Relaxed structures from a DFT study of these cases:
- bulk polar (Pca21) Hf0.5Zr0.5O2; ordered alloy, stress-free
- bulk fcc Rh; stress-free
- a shorted capacitor of polar (Pca21) Hf0.5Zr0.5O2 (111) between Rh(111) electrodes; 6 cation planes thick, ordered alloy, fcc Rh strained to fit the film, abrupt single-domain model

They can include metastable forms, forms that only their symmetry keeps from distorting, and reference structures, such as a clean host or a free molecule. Many lattices were held, and may come from another functional. Learned potentials proposed many of the starting structures, and made any amorphous part.

A periodic stack of film and electrode (12 Hf, 47 O, 35 Rh and 12 Zr atoms), relaxed in r2SCAN+rVV10 with its third lattice vector free:
106
Lattice="-3.4862 6.227 0 -7.2698 0 0 1.6136 -2.147 28.8407" pbc="T T T"
Hf -8.884 3.263 0.172
O -3.438 2.035 0.505
O -8.968 5.403 0.941
O -6.881 2.989 0.98
O -0.573 0.428 1.719
O -4.532 3.787 1.937
O -3.265 0.03 2.084
O -1.799 3.236 2.278
O -5.411 1.202 2.78
Hf -3.491 2.075 2.761
Zr -7.22 2.127 2.898
Zr -8.611 5.308 3.007
Hf -5.102 5.38 3.089
O -6.873 4.146 3.515
O -1.699 1.241 3.819
O -3.162 5.143 3.89
O -4.044 2.572 4.643
O -4.524 -0.344 4.969
O -6.77 2.151 5.073
O -5.288 5.363 5.222
O -8.901 3.334 5.679
Hf -6.954 4.176 5.734
Zr -3.443 4.251 5.847
Zr -1.347 1.202 5.931
Hf -5.105 1.287 6.035
O -6.88 0.039 6.459
O -3.16 1.064 6.84
O -5.173 3.367 6.765
O -7.529 4.677 7.614
O -8.002 1.792 7.901
O -2.979 4.268 8.009
O -5.294 1.254 8.166
O -5.122 5.471 8.578
Hf -6.967 0.072 8.687
Zr -3.455 0.136 8.784
Zr -4.843 3.339 8.876
Hf -8.584 3.41 8.982
O -3.092 2.153 9.4
O -8.678 5.485 9.728
O -6.638 3.203 9.817
O -0.297 0.599 10.564
O -4.177 3.989 10.765
O -2.984 0.094 10.94
O -8.758 3.395 11.121
O -5.124 1.342 11.483
Hf -3.191 2.182 11.548
Zr -4.798 -0.804 11.822
Zr -6.953 2.24 11.757
Hf -1.305 -0.71 11.964
O -6.51 4.261 12.473
O -1.516 1.408 12.646
O -6.603 -0.832 12.785
O -3.947 2.934 13.252
O -4.104 -0.005 13.74
O -6.551 1.898 13.871
O -1.41 -0.567 14.144
O -8.482 3.66 14.264
Zr -3.185 4.281 14.59
Hf -6.729 4.562 14.685
Hf -4.805 1.523 14.826
Zr -1.089 1.459 14.767
O -2.922 2.158 15.315
O -5.064 3.543 15.349
Rh -3.666 -0.72 17.202
Rh -5.721 1.013 17.245
Rh -0.971 0.165 17.27
Rh -3.008 1.941 17.337
Rh -7.685 2.851 17.297
Rh -2.451 4.654 17.296
Rh -5.105 3.726 17.352
Rh -2.11 -1.004 19.429
Rh -4.117 0.785 19.431
Rh -3.529 3.455 19.44
Rh -6.739 -0.116 19.498
Rh -1.49 1.654 19.466
Rh -6.152 2.542 19.453
Rh -8.181 4.338 19.465
Rh -0.532 -1.282 21.624
Rh -5.194 -0.413 21.634
Rh -2.571 0.505 21.621
Rh -7.224 1.376 21.65
Rh -4.605 2.279 21.616
Rh -1.993 3.153 21.639
Rh -6.637 4.048 21.625
Rh -3.624 -0.675 23.725
Rh 1.022 -1.596 23.84
Rh -0.994 0.223 23.825
Rh -5.682 1.079 23.793
Rh -3.039 2 23.807
Rh -7.701 2.885 23.825
Rh -5.078 3.765 23.783
Rh -2.072 -0.946 25.893
Rh -4.069 0.823 25.88
Rh -6.141 2.576 25.873
Rh -4.62 -1.783 25.966
Rh -6.728 -0.115 25.966
Rh -1.516 1.72 26
Rh -3.56 3.457 26.012
O -6.142 2.346 27.829
O 0.587 -0.508 27.991
O -3.954 -1.035 28.094
O -1.62 2.068 28.087
O -3.797 3.208 28.425
Hf -9.13 4.07 28.7
Zr -2.184 -2.138 28.808
Zr -3.52 1.059 28.762

A periodic stack of film and electrode (12 Hf, 47 O, 35 Rh and 12 Zr atoms), relaxed in r2SCAN+rVV10 with its third lattice vector free:
106
Lattice="-3.4862 6.227 0 -7.2698 0 0 1.4584 -2.1282 28.82" pbc="T T T"
Hf -8.909 3.265 0.153
O -3.476 2.039 0.5
O -8.985 5.412 0.928
O -6.903 2.978 0.972
O -0.59 0.423 1.716
O -4.564 3.782 1.942
O -3.289 0.035 2.077
O -1.825 3.238 2.263
Hf -3.518 2.078 2.737
O -5.435 1.198 2.794
Zr -7.241 2.129 2.876
Zr -8.634 5.307 2.984
Hf -5.127 5.38 3.071
O -6.906 4.149 3.513
O -1.718 1.247 3.81
O -3.184 5.139 3.886
O -4.058 2.56 4.644
O -4.559 -0.355 4.975
O -6.791 2.154 5.072
O -5.316 5.362 5.212
O -8.924 3.334 5.674
Hf -6.982 4.176 5.726
Zr -3.463 4.251 5.822
Zr -1.376 1.208 5.91
Hf -5.122 1.286 6.008
O -6.915 0.04 6.459
O -3.18 1.046 6.842
O -5.192 3.373 6.759
O -7.555 4.666 7.628
O -8.016 1.805 7.887
O -2.995 4.258 7.998
O -5.312 1.248 8.159
Hf -6.984 0.068 8.648
O -5.143 5.463 8.645
Zr -3.497 0.124 8.783
Zr -4.848 3.311 8.842
Hf -8.602 3.394 8.998
O -3.1 2.138 9.394
O -6.636 3.231 9.843
O -8.733 5.481 9.77
O -0.347 0.703 10.498
O -4.123 3.951 10.712
O -3.068 0.141 10.92
O -8.762 3.366 11.173
O -5.172 1.349 11.594
Hf -3.18 2.171 11.594
Hf -1.305 -0.696 11.714
Zr -6.965 2.296 11.795
Zr -4.847 -0.784 11.895
O -6.446 4.402 12.436
O 0.487 -0.721 12.758
O -1.489 1.234 12.789
O -3.904 2.972 13.236
O -4.05 0.037 13.766
O -6.556 2.398 13.887
O -8.578 3.761 13.932
Hf -4.82 1.66 14.704
Zr -3.056 4.422 14.662
Hf -6.879 4.504 14.694
Zr -0.962 1.626 14.901
O -6.516 0.285 15.164
O -5.001 3.937 15.181
O -2.926 2.227 15.303
Rh -3.794 -0.663 17.19
Rh -5.873 1.042 17.163
Rh -7.804 2.966 17.159
Rh -1.184 0.213 17.303
Rh -3.165 2.005 17.305
Rh -5.223 3.813 17.253
Rh -2.59 4.67 17.345
Rh -2.264 -0.967 19.436
Rh -4.289 0.843 19.383
Rh -1.642 1.727 19.449
Rh -6.304 2.593 19.366
Rh -3.69 3.496 19.424
Rh -6.897 -0.06 19.478
Rh -8.316 4.401 19.456
Rh -0.685 -1.22 21.597
Rh -5.348 -0.342 21.615
Rh -2.723 0.559 21.588
Rh -7.375 1.444 21.614
Rh -4.754 2.335 21.577
Rh -2.141 3.218 21.61
Rh -6.782 4.101 21.592
Rh -3.774 -0.615 23.701
Rh 0.869 -1.535 23.811
Rh -1.146 0.285 23.795
Rh -5.838 1.133 23.76
Rh -3.191 2.056 23.767
Rh -7.85 2.949 23.793
Rh -5.234 3.813 23.752
Rh -4.228 0.884 25.847
Rh -6.304 2.632 25.845
Rh -2.227 -0.897 25.863
Rh -6.89 -0.065 25.936
Rh -4.777 -1.724 25.95
Rh -1.677 1.768 25.965
Rh -3.719 3.508 25.974
O -6.307 2.355 27.802
O 0.397 -0.49 27.966
O -4.143 -1.018 28.055
O -1.801 2.091 28.062
O -3.977 3.228 28.416
Zr -3.707 1.079 28.703
Hf -2.043 4.09 28.663
Zr -2.362 -2.112 28.756
